Simulation summary

With r²SCAN, we obtain for a neutral vacant Cd site (site 4 of 6) in Cd6Zn2SSe7 (space group P3m1) (48-atom simulation cell) (remark: doubtful) a total magnetic moment per cell of 0.286 Bohr magnetons and a largest on-site spin moment of 0.066 Bohr magnetons. Calculations on a neutral O vacancy in BaIrPtO6 (space group P312) (27-atom cell) with OFR2 (remark: doubtful: the moment doesn't fit the electron count, so bands are partly filled on this k-mesh) yield a total magnetic moment per cell of 5.65 Bohr magnetons and a largest on-site spin moment of 1.151 Bohr magnetons. Calculations on P substituting for O (3-fold site) in ZnMn2SnO6 (space group R3) (1 out of 24) with r2SCAN+rVV10 yield a total magnetic moment per cell of 31 Bohr magnetons and a largest on-site spin moment of 4.101 Bohr magnetons. Calculations on V substituting for Hf in Hf2Zr3TiN6 (space group C2/m) (1 in 6) with r²SCAN (remark: doubtful) yield a total magnetic moment per cell of 1.143 Bohr magnetons. Calculations on a neutral I interstitial in NaNiO6I (space group P312) (27-atom cell) with PBEsol yield a total magnetic moment per cell of 1 Bohr magnetons and a largest on-site spin moment of 0.733 Bohr magnetons. Calculations on Zr substituting for Ti in SrTiF5 (space group C2/c) (1 out of 4) with vdW-DF-cx yield a total magnetic moment per cell of 4 Bohr magnetons and a largest on-site spin moment of 1.295 Bohr magnetons. Calculations on a neutral vacant Cd site (site 2 of 4) in Cd2HgS3 (space group Cm) (36-atom simulation cell) with r²SCAN (remark: doubtful: the moment doesn't fit the electron count, so bands are partly filled on this k-mesh) yield a total magnetic moment per cell of 0.501 Bohr magnetons and a largest on-site spin moment of 0.069 Bohr magnetons. Calculations on neutral H at an interstitial site in RbLi2InCl6 (space group R-3) (30-atom simulation cell) with LDA yield a total magnetic moment per cell of 1 Bohr magnetons and a largest on-site spin moment of 0.451 Bohr magnetons.